r2SCAN meta-GGA run on K2H2MnOF5 (space group P21/m) (remark: not the ground state) finished: largest atomic spin magnetic moment = 3.426 μ_B
HSE06 hybrid DFT run on orthorhombic Cs4AgBr3 (space group Cmmm, #65) finished: theoretical Eg = 2.56 eV
r2SCAN meta-GGA run on monoclinic MgAu3Cu (space group C2/c, #15), neutral gold antisite on the magnesium site, 30-atom cell finished: mean radial displacement of the defect's first coordination shell (positive outward) = 0.031 angstrom, largest displacement of a host atom = 0.105 angstrom
HSEsol run on La9Co2Sn3 (space group P-3m1), neutral Co vacancy, 28-atom cell finished: density of states within about 0.4 eV of the Fermi energy = 0.771 states/eV per atom
HISS+SOC run on rhombohedral bismuth indate (BiInO3) (space group R3c, #161), (11-20) slab, 8.8 Å film (remark: doubtful: it includes the strain energy of another functional's geometry) finished: surface energy γ = 0.99 J m⁻²
HSE06 hybrid DFT run on orthorhombic ytterbium fluoride (YbF3) (space group Pnma, #62), bromine incorporated on the fluorine sublattice (2-fold site), 1 in 24 (remark: doubtful: the result may owe much to the strain of another method's geometry; 4f levels left out) finished: theoretical largest spacing between adjacent energy levels near the Fermi level = 6.242 eV, theoretical occupied-unoccupied gap = 6.242 eV
rev-vdW-DF2 run on PdPtSi2S6 (space group Cm) finished: median energy of optical excitations = 4.742 eV
r2SCAN+SOC run on Ta3Nb2VC6 (space group C2/m), (010) surface, 14.0 Å film (remark: doubtful: it includes the strain energy of another functional's geometry) finished: surface energy γ = 3.35 J m⁻²
rVV10 run on diindium pentatelluride(I) (space group Cc, #9), silicon incorporated on the indium sublattice (site 2 of 2), 12.5% Si finished: theoretical largest spacing between adjacent energy levels near the Fermi level = 0.406 eV, theoretical occupied-unoccupied gap = 0.000 eV
HSE06 hybrid DFT run on NaFeSO4F (space group P-1) (remark: doubtful) finished: theoretical largest spacing between adjacent energy levels near the Fermi level = 4.364 eV
r2SCAN meta-GGA run on Mn2Co21B6 (space group Fm-3m), Ni substituting for Co (3-fold site), 1 in 21 finished: density of states within about 0.4 eV of the Fermi energy = 0.889 states/eV per atom, DOS spin polarization near EF = -52.71 %, total magnetic moment per cell = 35.72 μ_B, largest atomic spin magnetic moment = 3.615 μ_B
HSE12s run on Y2V2O7 (space group Fd-3m), Mo substituting for Y, 1 in 8 finished: total magnetic moment per cell = 11 μ_B, largest atomic spin magnetic moment = 1.593 μ_B
DFT (PBEsol) run on tausonite (strontium titanate), zinc incorporated on the titanium sublattice, 1 in 8 finished: substitution energy E_sub = 8.68 eV
DFT (PBEsol) run on tetragonal Mn2GaGe(100) surface (space group I4mm, #107), 4.1 Å film (remark: doubtful) finished: mean nearest-neighbour distance = 2.501 angstrom, slab thickness d between the centres of the outermost atoms = 3.970 angstrom, shortest interatomic contact = 2.387 angstrom
r2SCAN+D3(BJ)-ATM run on hexagonal Nb4InGaB2 (space group P-6m2, #187), neutral boron vacancy, 32-atom cell, from the pure elements finished: energy of formation = 3.31 eV
r2SCAN meta-GGA run on tetragonal Ba2Zn4In3Sn (space group P-4m2, #115), lithium incorporated on the zinc sublattice (site 2 of 3), 1 in 16 finished: density of states within about 0.4 eV of the Fermi energy = 0.406 states/eV per atom
DFT (PBEsol) run on orthorhombic Nb3N (space group Pnma, #62) finished: formation enthalpy = -0.71 eV per atom
HSE06 hybrid DFT run on WRh3 (space group Pmmn), (001) surface, 14.2 Å film finished: density of states within about 0.2 eV of the Fermi energy = 0.706 states/eV per atom
HISS run on CsCaBr3 (space group Cmcm), (110) surface, 12.4 Å film finished: ionization energy = 7.51 eV
vdW-DF run on tetragonal V3Ni2(001) surface (space group I4/mmm, #139), 9.5 Å film finished: density of states within about 0.2 eV of the Fermi energy = 1.337 states/eV per atom
r2SCAN meta-GGA run on trigonal ordered ZnS0.125Se0.875 (space group P3m1, #156), phosphorus incorporated on the selenium sublattice (site 3 of 7), 1 in 21 finished: a = 3.960 angstrom, cell length c = 26.17 angstrom, doped-site bond distance d_avg, averaged over the 4 nearest neighbours = 2.312 angstrom, per-atom volume change ΔV/V0 = -0.607 %
DFT (PBEsol) run on orthorhombic ZrNbSb (space group Pnma, #62) finished: formation enthalpy = -0.58 eV per atom
r2SCAN meta-GGA run on monoclinic Ti2Cr2C3(110) surface (space group C2/m, #12), 11.3 Å film (remark: doubtful: it includes the strain energy of another functional's geometry) finished: surface energy γ = 3.03 J m⁻²
HSE06 hybrid DFT run on monoclinic PbSn5Se6(010) surface (space group C2/m, #12), 12.7 Å film finished: electron affinity = 3.80 eV